Computed values

| Formula | Case | Functional | Remark | Result |
|---|---|---|---|---|
| a-GaZnO (Ga:Zn = 1:1) | Zn atom (bonded to 4 O; 3.51 Å from the defect) at an O vacancy (charge 0; the missing O was bonded to 2 Ga and 1 Zn; nearest metals Ga at 1.2 Å, Ga at 1.7 Å, Zn at 2.7 Å, Ga at 3.1 Å and Zn at 3.3 Å) | r²SCAN | such values missed their lab check; a learned potential made the glass | quadrupole coupling C_Q of ⁶⁷Zn 17.6 MHz; field-gradient asymmetry η 0.48 |
| V_O defect in the vicinity of the interface between a-Al2O3 and the (001) surface of SnO | 1.7 Å into the amorphous Al2O3 from interface 1, total charge +1, reaction: H in the O vacancy → the vacancy + H on a nearby anion | r2SCAN+rVV10 + harmonic transition-state theory | one path at one site in one model; only H's modes are counted; no tunnelling; not checked against measurements | kinetic isotope effect on the forward rate, hydrogen over deuterium (at 125 °C) 1.8; kinetic isotope effect on the forward rate, hydrogen over deuterium (at 400 °C) 1.6 |
| fluorite CaF2 | Na_Ca, M_tot = 1 μ_B at q = 0, M_tot = 0 μ_B at q = -1 | HISS | such values missed their lab check | vertical emission energy if radiative (electron capture at charge 0) 5.20 eV; vertical photoionization energy (hole release from charge 0) 5.40 eV |
| thermal ALD MoSi2 from MoI4 + SiH3CH3 (in that order) on Mo/Si-terminated tetragonal MoSi2(110) | doses: 10 Pa for 2 s then 100 Pa for 10 s, with 5 s purges | a mean-field microkinetic model on rev-vdW-DF2 (worse than guessing on published processes) | this model missed its lab check; growth from the precursor alone may be false; saturation is unsure, as dense layers rebuild the surface; no growth of MoSi2, with solid C favoured; that may be false, as this functional puts deposition too far uphill; the outcome rests on a by-product's vapour pressure, which is very unsure | net Mo growth per cycle (400 °C) 0.00 atoms/nm²; net Si growth per cycle (400 °C) 0.00 atoms/nm² |
| reaction Ru(CO)4* → Ru(CO)3* + CO* on Ru/Si-terminated CsCl-type RuSi(110) precovered with 16.5 Ru per nm² | lateral cell area: 0.97 nm² | harmonic transition-state theory on optB88-vdW//rev-vdW-DF2 | the same calculation in rev-vdW-DF2 missed its lab check on clean surfaces' barriers; the program warned about an electronic state; may be too fast, as any rise to the separated fragments isn't counted | log10 of the reaction probability per collision from the gas (300 °C) 0.0 |
| amorphous InGaZnO4 (cooled at 3 K/ps) | O atom (bonded to 3 In at 2.08 to 2.13 Å), defect-free, quenched sample 6 | r2SCAN with semicore states | such values missed their lab check; a learned potential made the glass | quadrupole coupling C_Q of ¹⁷O 4.53 MHz |
| the reaction CH3CHCH3* → CH3CHCH2* + H* on Si/Ti-terminated C54-TiSi2(131) (axes a < b < c) | - | RPBE//rev-vdW-DF2 | - | activation barrier from the adsorbed reactant 0.71 eV |
| single Pb atom on freestanding 1T-PtS2 monolayer with one S vacancy in the top S layer | adsorbed from below | r2SCAN+rVV10 | - | Bader charge of Pb 1.01 e; Hirshfeld moment of Pb 0.00 μB; net spin moment 0.0 μB; shortest Pb-S distance 2.65 Å; shortest Pb-Pt distance 2.92 Å |
| Se-doped In2O3 (Ia-3, 9.5×10²⁰ cm⁻³, 3.12% of In sites substituted) | ordered neutral dopants, site CN = 6 (O neighbors), undoped-host lattice (r2SCAN), site sym. 1, w/o SOC | LAK on r2SCAN geometries | not checked against measurements; another form is close in energy, and other methods may prefer it | Fermi level above the conduction band edge (undoped host with as many electrons in jellium) 1.174 eV |
| monoclinic Ga2O3 | V_O-Li_Ga associate, charge -1, spin 1/2, on the O site with 3 Ga at a mean 1.91 Å and the Ga site with 6 O at a mean 2.00 Å, about C1 symmetry, nucleus: O with 3 Ga at 1.84 to 1.94 Å, 1.86 Å from the atom with the most spin | HSE06 | this charge is never the stable one | principal ¹⁷O hyperfine value (smallest in size) -45.2 MHz; principal ¹⁷O hyperfine value (middle in size) -45.9 MHz; principal ¹⁷O hyperfine value (largest in size) -80.8 MHz; core-polarization part of the isotropic ¹⁷O hyperfine coupling 8.73 MHz |
| a single Ti adatom on Cu(111) under 1.5% of biaxial compression | - | GGA-PBEsol | the same calculation in r2SCAN+rVV10 missed its lab check on metal adatoms | adsorption energy from the free atom (negative if bound) -3.836 eV |
| antipolar orthorhombic ZrO2 (Pbca) with 6.25% of the cations replaced by Ta and 3.12% of the anions by N | stress-free, Zr30Ta2O62N2 SQS supercell, one configuration | r²SCAN | not checked against measurements | energy relative to the polar Pca21 phase -7.3 meV per formula unit |